Calculated properties

| crystal | symmetry | system | method | result |
|---|---|---|---|---|
| CaAgAs | P63/mmc | - | GGA-PBE | E$_{f}$ -0.75 eV atom⁻¹ |
| GeO$_{6}$Si$_{2}$ | C2, #5 | under biaxial strain of +0.5% in the (010) plane | GGA-PBE | m$_{e}$* 0.55 m_0 |